| compound | symmetry | system | method | remark | result |
|---|---|---|---|---|---|
| β-silicon nitride | - | Rh-on-Si substitution (Rh(Si)), -2 charge state, S = 3/2, symmetry close to Cs | PBEsol on HSE06 geometries | - | summed spin population Σρ(N) 0.92 electrons; summed spin population Σρ(Rh) 1.86 electrons; summed spin population Σρ(Si) 0.22 electrons |
| the reaction Mo((CH3)3CN)2(N(CH3)2)2* → Mo((CH3)3CN)2(N(CH3)2)* + N(CH3)2* on Mo(110) precovered with 2.3 (CH3)3CN per nm² | - | 1.75 nm² cell | RPBE//rev-vdW-DF2 | the reactant is unbound in this method, so this means little | Ea from the adsorbed reactant 0.66 eV |
| crystalline silicon (Fd-3m) doped to 1.5×10²¹ cm⁻³ with substitutional magnesium (3.12 atomic percent) | - | periodic charge-neutral doping, pristine r2SCAN lattice constants, SOC not included | LAK on r2SCAN geometries | not checked against measurements; its carriers are neither clearly free nor bound | shift of the conduction band minimum on doping, referenced to the host atomic cores 0.159 eV; remaining spectral weight at the bottom of the conduction band 93 %; Mg contribution to the conduction band minimum 1.1 %; minority-minus-majority spin splitting of the conduction band minimum (CBM) 0.008 eV |
| substitutional Mo on the Al site at the Σ3 (111)[1-10] symmetric tilt grain boundary of CsCl-type RhAl | - | Γ = 1/0.61 atoms/nm² | RPBE | not checked against measurements; the fracture surfaces are metastable | Rice-Wang change in work of separation per solute atom, solute at its most stable site on either fracture surface (negative if embrittling) -1.30 eV |
| 4H-silicon carbide | - | B–C defect pair (B(Si)–Cᵢ), most stable geometry for each charge state | HSE06 hybrid DFT | its two charges lie on unlike sites or axes; not checked against measurements | defect level E(+1/0) − Ev, hydrostatic strain with ΔV/V₀ = -1.5% 1.758 eV; defect level E(+1/0) − Ev, hydrostatic strain with ΔV/V₀ = +1.5% 1.727 eV; thermodynamic transition level ε(+1/0) relative to the valence band maximum under -2% biaxial strain in the (001) plane 1.635 eV; thermodynamic transition level ε(+1/0) relative to the valence band maximum under +2% biaxial strain in the (001) plane 1.649 eV; CTL (+1/0) from the valence band edge at -1% strain, [100] uniaxial loading, most favourable orientation 1.669 eV; CTL (+1/0) from the valence band edge at +1% strain, [100] uniaxial loading, most favourable orientation 1.707 eV |
| aluminum arsenide (AlAs) | F-43m | As_Al at the Al core of the 30° Shockley partial dislocation, Burgers vector 1/6⟨112⟩, line along ⟨110⟩, glide plane (111), core structure: glide set, with its core atoms paired along the line, one defect per 16.1 Å of line | r2SCAN meta-GGA | this method missed its lab check in Si; includes the potential of a charged line, which depends on the cell | defect–dislocation interaction energy, attraction counted as positive, Fermi energy 0.69 eV above the valence band edge 1.92 eV; defect–dislocation interaction energy, attraction counted as positive, Fermi energy 1.4 eV above the valence band edge 1.29 eV |
| isolated Zn adatom at the A-type step (square microfacet) of Hf(0001) | - | - | DFT (PBEsol) | the same calculation in r2SCAN+rVV10 missed its lab check on barriers | Ea for hopping on the upper terrace 0.146 eV; migration barrier along the step bottom, by hopping 0.416 eV; activation energy for hopping down over the step edge, starting at the upper edge 0.537 eV; Ehrlich-Schwoebel (ES) barrier, hopping mechanism, as descent saddle minus terrace saddle 0.554 eV; downhill exchange barrier at the step, from the upper edge 0.698 eV; ES barrier for descent by exchange, E_saddle(step) − E_saddle(terrace) 0.715 eV |
| gas-phase dissociative electron attachment e⁻ + TePhCl → TeCl + Ph⁻ | - | - | ωB97M-V//ωB97X-D3(BJ) | not checked against measurements | 0 K thermochemical limit for the reaction 1.56 eV |
| amorphous In-Ga-Zn-O (In:Ga:Zn = 3:2:1) | - | In atom (bonded to 6 O at 2.12 to 2.19 Å), pristine structure from quench run 3 | LAK on r2SCAN geometries | such values missed their lab check, which had only other elements; a learned potential made the glass; the sign means little, as η is near 1 | ¹¹⁵In quadrupolar coupling constant C_Q 86 MHz |
| wurtzite GaN | P63mc | In on Ga's site next to interstitial Be, charge +2, Cs symmetry, local vibrational mode: the highest of 5, mainly a stretch of N-Be | PBEsol at r2SCAN's lattice | - | mode frequency (harmonic) 884 cm^-1 |
| dissociation of adsorbed CH₃C(CH)OH into adsorbed CH₃C(CH)O and H on Ir(100) | - | - | optB88-vdW//rev-vdW-DF2 | the same calculation in rev-vdW-DF2 missed its lab check | Ea from the adsorbed reactant 0.45 eV |
| amorphous In-Ga-Zn oxide (In:Ga:Zn = 1:2:1) | - | H atom (of a hydroxyl; nearest O at 0.989 and 1.75 Å; its O has Ga at 1.84 Å (which has 4 O), Zn at 2.11 Å (5 O)) at an O vacancy holding two H (charge +2; as one H on metal and a hydroxyl; the missing O was bonded to 2 Ga and 1 Zn; nearest metals Ga at 1.7 Å, Zn at 2.1 Å, Ga at 2.9 Å, Ga at 3.1 Å and Zn at 3.3 Å) | HSE06 on r2SCAN geometries | such values missed their lab check, which had only other elements; a learned potential made the glass; includes a lasting rearrangement of the glass | ²H quadrupole coupling C_Q (eQV_zz/h) 0.219 MHz; ηQ 0.12 |
| rhodium silicide (RhSi) | Pnma | Co diffusing by the vacancy mechanism, Si-substitutional, in a pair with V_Si, axes chosen so that c > a > b | PBEsol on r2SCAN geometries | not checked against measurements | solute–vacancy binding energy (positive = attractive) 0.15 eV |
| amorphous In-Ga-Zn-O (In:Ga:Zn = 1:4:1) | - | O atom (bonded to 2 Ga and 2 Zn at 1.87 to 2.50 Å), pristine structure from quench run 7 | LAK on r2SCAN geometries | such values missed their lab check; a learned potential made the glass | ¹⁷O quadrupolar coupling constant C_Q 4.21 MHz |
| pristine Ge(100) in the p(2×2) asymmetric-dimer structure | - | band of the C-H stretch of CH3 bonded to C (one mode per cell) at the reacting site after the step Hf(NEtMe)4 → Hf(NEtMe)3* + NEtMe*, cell area 1.3 nm² | DFT (PBEsol) | another conformer than in r2SCAN+rVV10; the product may have lower forms | ⟨d⟩ of the stretching bonds 1.105 Å |
| polar o-phase (Pca21) Hf₀.₅Zr₀.₅O₂ (111) layer between two grounded Pt (111) contacts | - | 6 cation planes thick, ordered alloy, fcc Pt strained to fit the film, abrupt single-domain model, polarization counted from cubic fluorite, with La in place of all the outermost cations and 1/2 O removed for each outermost cation at its top interface, polarized away from the top interface, at the interface that the polarization points toward | r2SCAN+rVV10 | not checked against measurements | areal density of contacts between zirconium in the film and platinum in the electrode 15.5 per nm²; minimum distance between Zr in the film and Pt in the electrode 2.90 Å; average length of interfacial contacts between Zr atoms of the film and Pt atoms of the electrode 3.35 Å |